Computed values

Task: estimate the PBEsol ΔSCF on r2SCAN+rVV10 geometries result for a surface O atom (bonded to H, and to C of the adsorbate; accepting an H bond from O, donating an H bond to O; 1.2 Å above the adsorbate-free surface's top heavy atom) beside reacted MeCHO (turned into C2H5O2 (with OH from the slab, on Si)) on α-cristobalite SiO2(101) with 4.9 single silanols per nm² (coverage 0.61 per nm²) (remark: its lab check passed, but had no case like this; other products may be lower).
Answer: O 1s XPS binding energy referred to the vacuum level of the surface before adsorption and calibrated to a single measured peak 538.57 eV and binding energy offset of the oxygen 1s photoemission peak from the substrate's own peak 0.62 eV

Q: What does DFT-PBEsol give for polar orthorhombic (Pca21) Hf0.5Zr0.5O2 with Sc on 6.25% of the cation sites and Ta on 6.25% of the cation sites (stress-free, one quasi-random Hf14Zr14Sc2Ta2O64 cell, uniform polarization reversal through the tetragonal structure) (remark: not checked against measurements)?
A: The ferroelectric switching barrier is 60.8 meV per formula unit, the E_reversed − E_initial (dopants fixed in place) is -1.1 meV per formula unit and the half the switched polarization along c is 54.7 μC/cm².

Q: What does LC-ωPBE-D3(BJ)/SMD//B3LYP-D4 give for the aqueous-phase HF attack that cleaves the Al–O bond of the Al-silicate model cluster Al(OH)2(H2O)-OSi(OH)3 (3 extra explicit H2O, [etchant] = 1 M, incoming ligand coordinates to the metal first) (remark: this method missed its lab check; the metal has fewer neighbors than in many solids, so may react far more easily than its film; the metal may hold too few waters; ωB97M-V's barriers on metals are below measured ones; forms with a further bridge, which can be much lower, were left out)?
A: The Gibbs free energy barrier at 25 °C (largest rise from the reactants or any preceding minimum) is 44.0 kJ/mol and the log10 of the Eyring rate constant per bond (s⁻¹) at 25 °C and 1 M etchant is 5.1.

Task: estimate the DFT-r2SCAN result for an O atom (bonded to 1 In, 1 Ga and 2 Zn at 1.89 to 2.38 Å) in amorphous In-Ga-Zn oxide (In:Ga:Zn = 1:1:4) (defect-free, quenched sample 3) (remark: such values missed their lab check; a learned potential made the glass).
Answer: C_Q (e²qQ/h) of ¹⁷O 2.93 MHz and quadrupolar asymmetry 0.39

Q: What does DD-PBE0 give for F interstitial in 5:1:6 (In:Ga:Zn) amorphous In-Ga-Zn oxide (at a site where it rests at charge -1 as a fluoride ion, with F bonded to Ga at 1.89 Å, Zn at 2.04 Å, In at 2.51 Å, Fermi level at the conduction band minimum, against ½F2) (remark: a learned potential made the glass; not checked against measurements; one site in one model)?
A: The formation energy at charge -1 is -2.55 eV.

Task: estimate the PBE0-D3(BJ)/SMD//B3LYP-D4 with no outer waters result for the aqueous conversion of [Cu(CH3S)(H2O)4]⁺ (square pyramidal, doublet, ligand bound by 1 thiol S) to [Cu(CH3S)(H2O)5]⁺ (octahedral, doublet, ligand bound by 1 thiol S) (balanced by liquid water; ligand, in any protonation state: methanethiolate) (remark: not checked against measurements).
Answer: ΔG°(25 °C) 7.7 kJ/mol

Q: What does harmonic transition-state theory on rev-vdW-DF2 give for CCHC(C)O* + O* → CCC(C)O* + OH* on Mo(321) (remark: this method missed its lab check on barriers)?
A: The common logarithm of the rate constant of the forward reaction in s⁻¹ per site, at 200 °C and unit coverages is -5.5, the common logarithm of the rate constant of the forward reaction in s⁻¹ per site, at 300 °C and unit coverages is -2.2, the common logarithm of the rate constant of the forward reaction in s⁻¹ per site, at 400 °C and unit coverages is 0.1 and the log10(k_rev/s⁻¹) at 300 °C, per site at unit coverages is 4.3.

Task: estimate the r2SCAN molecular dynamics result for a recoiling N atom in AlN [P63mc] (wurtzite structure, bonded to 4 Al, 192-atom cell at 0 K, kicked along [0.19 0.81 -1 0.17], 14° from pointing at a bonded neighbour, on a line that passes 0.4 Å from the Al atom 1.8 Å ahead, one trajectory after a recoil of 61.6 eV).
Answer: displacement of the primary knock-on atom from its lattice site at 2.32 fs 0.66 Å, displacement of the primary knock-on atom from its lattice site at 3.52 fs 0.94 Å, displacement of the primary knock-on atom from its lattice site at 5.47 fs 1.18 Å, displacement of the primary knock-on atom from its lattice site at 8.27 fs 1.31 Å, displacement of the primary knock-on atom from its lattice site at 11.83 fs 1.57 Å and displacement of the primary knock-on atom from its lattice site at 17.12 fs 2.10 Å

Task: estimate the DFT-r2SCAN result for an O atom (bonded to 1 In and 2 Ga; 3.19 Å from the defect) at an O vacancy holding one H (charge +1; as H on metal; the missing O was bonded to 1 In and 2 Ga; nearest metals Ga at 1.8 Å, In at 2.2 Å, Ga at 2.3 Å, Ga at 3.4 Å and Ga at 3.7 Å) in amorphous In-Ga oxide (In:Ga = 1:5) (remark: such values missed their lab check; a learned potential made the glass).
Answer: C_Q (e²qQ/h) of ¹⁷O 3.38 MHz and quadrupolar asymmetry 0.46

Q: What does optB88-vdW//rev-vdW-DF2 give for adsorbed MoO(OH)Cl2 on Si-terminated tetragonal MoSi2(112) (remark: the same calculation in rev-vdW-DF2 missed its lab check)?
A: The formation energy referenced to solid Mo and gas-phase HCl, H2O and H2 is -4.05 eV.

Task: estimate the transition-state theory on r2SCAN+rVV10 result for the reaction [C11H19O2]* + Mo(CO)6 → [C11H19O2]Mo(CO)5* + CO at a full inhibitor layer of 2,2,6,6-tetramethyl-3,5-heptanedione (enol) (bound by Hthd + NH2* → C11H19O2* + NH3; 1.7 per nm²) on a-Si3N4 slab terminated by NH2 (4.3 nm⁻²) and NH (4.3 nm⁻²) (at a gas pressure of 10 Pa, in a 1.16 nm² simulation cell) (remark: not checked against measurements; its edge-sharing tetrahedra may be unusually reactive; one patch of a glass that a learned potential made; the slab has a lower form; with estimated vibrations).
Answer: base-10 logarithm of the per-site net rate in s⁻¹ at 150 °C, assuming no competing reactions -19.9, base-10 logarithm of the per-site net rate in s⁻¹ at 250 °C, assuming no competing reactions -16.1 and base-10 logarithm of the per-site net rate in s⁻¹ at 350 °C, assuming no competing reactions -13.6

Q: What does ωB97M-V//ωB97X-D3(BJ) give for the gas-phase dissociation Ge(OEt)⁻ → Ge⁻ + OEt (remark: not checked against measurements; a structure keeps a stray imaginary mode)?
A: The reaction energy for dissociation at 0 K is 3.06 eV.

Task: estimate the DFT-r2SCAN result for an O atom (bonded to 2 Ga and 1 Zn; 2.88 Å from the defect) at interstitial H (charge -1; as H on metal; nearest metals In at 2.1 Å, In at 2.1 Å, Zn at 2.7 Å, Ga at 2.7 Å and In at 2.7 Å) in a-InGaZnO4 (remark: not checked against measurements; a learned potential made the glass; usually not the lowest form at this charge; without the cell's charged background, about 0.2 eV higher per unit of positive charge; with the core hole its sign may differ).
Answer: initial-state O 1s binding energy relative to the average for oxygen in the defect-free film -0.30 eV and O 1s binding energy shift in the initial-state approximation, relative to the same atom without the defect 0.01 eV

Q: What does DFT-r2SCAN give for the recoil ejection of W from the surface of pristine tungsten (100) surface (kick along the outward normal to the W atom, which has 9 W-W bonds to the surface and is outermost, 0.80 nm² cell at 0 K)?
A: The mean length of its W-W bonds to the surface (before the kick) is 2.90 Å, the Bader effective charge of the struck tungsten atom before momentum transfer is -0.13 e and the avg. Bader charge (bonded W neighbors, pre-kick) is -0.02 e.

Task: estimate the HSE06 on r2SCAN geometries result for cubic C [Fd-3m] (compressive loading in the [111] direction, uniaxial stress state) (remark: not checked against measurements).
Answer: compressive strength of the perfect crystal (estimated at the strain of the r²SCAN stress peak) 559.0 GPa

Q: What does HSE06 at r2SCAN's lattice give for a defect pair of carbon on a lattice site and nitrogen on a lattice site in Si (charge -1, C3v symmetry, local vibrational mode: the 2nd highest of 2, 2-fold degenerate)?
A: The ω_harm (64-site cell, 1 k-point) is 691 cm⁻¹.

Q: What does r2SCAN+rVV10 give for HfCl4 adsorbed on a full inhibitor layer of acetic acid (bound by AcOH → C2H3O2* + ½ H2; 6.8 per nm²), less one molecule per cell, on clean (0001) surface of cobalt (in-plane cell area 1.47 nm²) (remark: the inhibitors move aside, over an unknown barrier)?
A: The closest approach of the molecule's Cl to any surface Co atom is 2.43 Å, the shortest distance from the molecule's Hf to an inhibitor's O is 2.01 Å, the precursor Hf height above the top non-hydrogen atom of the undisturbed layer is -0.2 Å and the Q_Bader(adsorbate) is -0.05 e.

Q: What does r2SCAN+rVV10//rev-vdW-DF2 give for bond cleavage in Ta(NH3)Br2* yielding Ta(NH2)Br2* + H* on ε-TaN(10-11) terminated by N atoms (remark: this method puts whole depositions too far uphill)?
A: The reaction energy with each species adsorbed separately is -1.41 eV.

Q: What does DFT-HSE06 give for Al on Pt's site in a stack of monoclinic HfO2(010) between Pt(111) electrodes (at interface 1, in the electrode monolayer next to the oxide, with 1 O–defect and 9 Pt–defect bonds, 9.4×10¹³ cm⁻²) (remark: one site in one model; run without spin; only its sign was checked against measurements)?
A: The ΔΦB,n (> 0 when the effective work function increases) is -0.03 eV.

Task: estimate the r2SCAN-D4//rev-vdW-DF2 result for solid C15H30N3S6Sb (SMILES CCN(CC)C(=S)[S][Sb]([S]C(=S)N(CC)CC)[S]C(=S)N(CC)CC) (molecular crystal, SG P21/c, 4 f.u./primitive cell, disordered structure treated as ordered) (remark: the same calculation in rev-vdW-DF2 missed its lab check on differences between like compounds).
Answer: static-lattice sublimation energy 177.4 kJ/mol, ΔH_sub(298 K) estimated as ΔE_static − 2RT 172.5 kJ/mol and D4 contribution to ΔE_sub (static) 110.8 kJ/mol

Q: What does HSE06 ΔSCF on r2SCAN geometries give for an O atom (neighbours Ga at 1.86 Å (which has 4 O), Zn at 2.09 Å (4 O), In at 2.13 Å (5 O), In at 2.39 Å (6 O)) in a-InGaZnO (In:Ga:Zn = 1:3:2) (quenched sample no. 2, free of defects) (remark: not checked against measurements; a learned potential made the glass)?
A: The O 1s binding energy relative to the average for oxygen in the defect-free film is -0.24 eV.

Q: What does r2SCAN on r2SCAN+rVV10 geometries give for a surface O atom (bonded to Y, and to Mo of the adsorbate; 1.0 Å above the adsorbate-free surface's top heavy atom) beside the adsorbed product of the step O-H* + MoO2Cl2 → O-MoO2Cl* + HCl on hydroxyl-terminated bixbyite Y2O3(111) with 3.1 bridging OH groups per square nanometer (adsorbate coverage of 0.52 per nm²) (remark: the product may have lower forms)?
A: The Bader atomic charge q(O) in the electronic ground state is -1.00 e.

Task: estimate the DFT-PBEsol result for boron-site magnesium in c-BP (charge state -1).
Answer: onsite force constant Φii of the magnesium atom along any direction 14.8 eV/Å²

Q: What does r2SCAN+rVV10 give for one HCl molecule in amorphous Si40O40N18C10H14 cell representing SiOCN with 11 at.% H (most favorable site in one cell, center to nearest glass atom 2.77 Å before insertion, shortest contact after insertion 1.99 Å for H–O, no thermal motion) (remark: the glass is a bond-switching model; for the intact gas, which may also react with the glass)?
A: The rigid-host harmonic ω_max of the guest is 2700 cm⁻¹, the 2nd highest harmonic normal-mode frequency of the gas species with the glass network fixed is 470 cm⁻¹, the 3rd highest harmonic vibrational wavenumber of the guest in the rigid glass is 350 cm⁻¹, the 4th highest harmonic eigenfrequency of the guest with the glass immobilised is 80 cm⁻¹, the 5th highest harmonic eigenfrequency of the guest with the glass immobilised is 70 cm⁻¹ and the 6th highest harmonic eigenfrequency of the guest with the glass immobilised is 50 cm⁻¹.

Q: What does DD-RSH-CAM give for sulfur on a lattice site in Ge (remark: a charge may not be stable; a further charge may be stable; this method missed its lab check)?
A: The maximum stable charge state, q_max is 2 e and the lowest stable charge state q is -2 e.

Q: What does rev-vdW-DF2 give for solid Cu(C7H10F6NO)2 (C7H10F6NO has SMILES CNC(C)CC([O-])(C(F)(F)F)C(F)(F)F) (molecular solid, space group: P2/c, formula units per primitive cell: 2)?
A: The d_avg(Cu–O) is 1.918 Å, the d_avg(Cu–N) is 2.035 Å, the closest intermolecular F···H contact is 2.35 Å, the closest intermolecular F···C contact is 3.09 Å, the closest intermolecular C···H contact is 2.95 Å and the closest intermolecular Cu···F contact is 4.32 Å.

Q: What does B2GP-PLYP-D3(BJ)//ωB97X-D3(BJ) give for the gas-phase dissociative electron attachment e⁻ + GeH3(OMe) → GeH3 + OCH3⁻ (remark: not checked against measurements)?
A: The 0 K thermochemical threshold energy is 2.25 eV.

Task: estimate the PBE0-D3(BJ)/SMD//B3LYP-D4 with no outer waters result for the reaction [AgCl(H2O)2] + Cl⁻ ⇌ [AgCl2]⁻ + 2 H2O in aqueous solution (remark: the same calculation in ωB97M-V/SMD missed its lab check; the method's mean absolute error on like measurements is 8.8 log units).
Answer: binding constant expressed as log10 K at 25 °C 12.2

Task: estimate the r2SCAN-D4//ωB97X-D3(BJ) result for the gas-phase ion-pair dissociation e⁻ + HN3 → NNN⁺ + H⁻ + e⁻ (parent molecule: hydrazoic acid) (remark: not checked against measurements).
Answer: 0 K thermochemical threshold energy 13.98 eV

Task: estimate the DD-PBE0 on HSE06 geometries result for a defect pair of hafnium-site aluminum and an oxygen vacancy defect in m-HfO2 (charge 0, spin 1/2, on the O site with 3 Hf at a mean 2.08 Å, about C1 symmetry, nucleus: Al with 5 O at 1.84 to 2.05 Å, part of the defect, 4.31 Å from the atom with the most spin).
Answer: aluminum-27 nuclear quadrupole coupling eQV_zz/h 8.81 MHz and spin-up minus spin-down electron count in the atom's Voronoi cell 0.067 electrons

Task: estimate the HSE06 at r2SCAN's lattice result for a defect pair of gallium-site calcium and nitrogen-site phosphorus in GaN (charge +1, C1 symmetry, local vibrational mode: the 2nd highest of 3, in a phonon gap) (remark: its lab check passed, but had no case like this).
Answer: harmonic vibrational wavenumber 464 cm⁻¹

Q: What does HSE06 on r2SCAN+rVV10 geometries give for P42/nmc HfO2 containing 6.25 cation% Al, 3.12 cation% Si and compensating vacancies on 1.56% of O sites (zero stress, one Hf29Al2SiO63 special quasirandom structure (SQS)) (remark: the same calculation in r2SCAN+rVV10 missed its lab check; the tetragonal cell is distorted, and is tetragonal only on average)?
A: The total energy relative to the ferroelectric orthorhombic phase (Pca21) is -34.8 meV per formula unit.